Simulation summary

(11-20) ordered Cd₀.₂₅Hg₀.₇₅S₀.₅Te₀.₅ surface (space group R3m), 10.9 Å film
functional: MACE-MPA-0+D3(BJ) (machine-learned potential)
surface energy: 0.24 J/m2